rev-vdW-DF2 gives the band of the symmetric N-C stretch of CH3 bonded to N (mixed with the rock of CH3 bonded to N; one mode per cell) at the reacting site after the step O-Hf(C5H5)(NMe2)2* → O-HfH(C5H5)(NMe2)* + MeN=CH2 (earlier: HfCp(NMe2)3 binds at O-H and loses NMe2 as HNMe2) on low-cristobalite SiO2(101) (single-silanol coverage: 4.9 nm⁻²) (1.6 nm² cell) (remark: not checked against measurements; the product may have lower forms) an infrared intensity (per cell, field normal to the surface) of 13 km/mol.

DFT-PBEsol gives the band of the bend of SiH bonded to Si (mixed with the bend of SiH bonded to three Si; one mode per cell) at the reacting site after the step SiH2CH3* → SiH* + CH4(g) (at two bonded surface atoms (Si-SiH2CH3 and Si-H)) on otherwise H-terminated Si(110) (1.3 nm² cell) (remark: not checked against measurements; the product may have lower forms) an infrared intensity (per cell, field normal to the surface) of 0.0 km/mol.